First-principles data

Calculations on Zr at the Σ13 (510)[001] symmetric tilt grain boundary in bcc Mo (one solute atom per 0.76 nm²) with RPBE (remark: the same calculation in r2SCAN missed its lab check) yield a segregation energy at the most stable site, relative to a substitutional site in bulk Mo (negative = favorable segregation) of -1.18 eV.

Calculations on the reaction CH3CHCHC* → CH2CHCHC* + H* on Si-terminated hexagonal MoSi2(10-11) with rev-vdW-DF2 (remark: this method missed its lab check) yield an energy barrier for the surface reaction from the adsorbed initial state of 1.31 eV.

Calculations on a Ca–Ge defect pair (Ca_Ga–Ge_Ga) in gallium(III) nitride (GaN) (charge +1, spin 1/2, about C1 symmetry, nucleus: Ca with 4 N at 2.19 to 2.27 Å, part of the defect, 2.25 Å from the atom with the most spin) with DD-PBE0 on HSE06 geometries (remark: the isotropic part lacks core polarization) yield a ⁴³Ca Fermi contact coupling of -9.39 MHz and an anisotropic ⁴³Ca hyperfine constant b (A∥ = a + 2b) of -6.98 MHz.

With HSE06, we obtain for a Mg–N defect pair (Mg_C–N_C) in diamond (carbon) (charge 0, spin 1/2, about Cs symmetry, nucleus: N with 3 C at 1.48 Å and 1 Mg at 1.80 Å, part of the defect, 3.04 Å from the atom with the most spin) a ¹⁴N principal hyperfine coupling constant (smallest in magnitude) of -1.24 MHz, a ¹⁴N A-tensor eigenvalue of intermediate magnitude of -1.68 MHz, a ¹⁴N HFC tensor principal value of greatest magnitude of -1.76 MHz and a part of the ¹⁴N hyperfine constant a_iso due to core-electron spin polarization of -0.04 MHz.